First-principles data

- rock-salt InN (001) surface (Fm-3m), slab thickness = 11.8 Å: PET-OMat-S (machine-learned potential) surface energy γ 0.7 J m⁻²